## gaseous MoO2(NH2)2, name: diamidodioxomolybdenum
ωB97X-D3(BJ) results
center-to-ligand Mo-O separation: 1.678 Å
center-to-ligand Mo-N separation: 1.934 Å
angle subtended at Mo by two N atoms: 111 °
∠N–Mo–O: 108 °
angle subtended at Mo by two O atoms: 114 °

## gaseous Mo(O)H2, name: dihydridooxomolybdenum
ωB97X-D3(BJ) results
Mo-O internuclear distance: 1.642 Å
center-to-ligand Mo-H separation: 1.743 Å
angle subtended at Mo by two H atoms: 125 °
minimum H-Mo-O angle: 117 °
largest H–Mo–O bond angle: 118 °

## second transition state in the aqueous cleavage of the Mo-O bond of MoO2(OH)-OMoO2OH (a cluster model of MoO3) by HF2⁻ with NH4⁺, 3 further explicit waters, etchant at 1 mol/L, its parts already together, a path on which the metal first binds the new group; at this point: Mo-O breaks and 2 H transfers
B3LYP-D4/C-PCM results
d(Mo–O) for the bond to the leaving group: 2.739 Å
modulus of the imaginary frequency ω_i: 780 cm⁻¹

## the first transition state in the aqueous cleavage of the Mo-O bond of MoO2(OH)-OMoO2OH (a cluster model of MoO3) by HF with H3O⁺, 3 further explicit waters, etchant at 1 mol/L, its parts already together, a path on which the metal first binds the new group; at this point: Mo-F forms and H transfer
B3LYP-D4/C-PCM results
d(Mo–O) for the bond to the leaving group: 1.872 Å
modulus of the imaginary frequency ω_i: 68 cm⁻¹
Mo-F distance (forming bond): 3.219 Å
angle θ between the incipient bond and the bond to the leaving group (LG): 72 °

## gaseous MoO2F2, name: difluorodioxomolybdenum
ωB97X-D3(BJ) results
center-to-ligand Mo-O separation: 1.658 Å
center-to-ligand Mo-F separation: 1.840 Å
angle subtended at Mo by two F atoms: 111 °
∠F–Mo–O: 110 °
angle subtended at Mo by two O atoms: 107 °

## fourth transition state in the aqueous cleavage of the Mo-O bond of MoO2(OH)-OMoO2OH (a cluster model of MoO3) by acetic acid, 3 further explicit waters, etchant at 1 mol/L, a path on which the metal first binds the new group; at this point: Mo-O breaks
B3LYP-D4/C-PCM results
d(Mo–O) for the bond to the leaving group: 3.271 Å
modulus of the imaginary frequency ω_i: 42 cm⁻¹

## the product complex of the gas-phase silylation MoO2(acac)2 + Si2H6 → MoO2(SiH3)(acac) + SiH3OC(CH3)(CHC(CH3)(O)), singlet; acac: acetylacetonate
ωB97X-D3(BJ) results
Mo-O internuclear distance for the bond broken in going from reactants to products: 4.51 Å
Mo-O Mayer bond order (bond broken by the reaction): 0.00
length of the Si-Si bond cleaved in the reaction: 7.30 Å
Mayer bond order of the Si-Si bond cleaved in the reaction: 0.00
Mo-Si internuclear distance for the bond formed in going from reactants to products: 2.55 Å
Mayer bond order of the new Mo–Si bond made by the reaction: 0.94

## gaseous MoOF⁺, triplet, cation of: fluorooxomolybdenum
ωB97X-D3(BJ) results
Mo-O internuclear distance: 1.613 Å
Mo-F internuclear distance: 1.829 Å
∠F–Mo–O: 129 °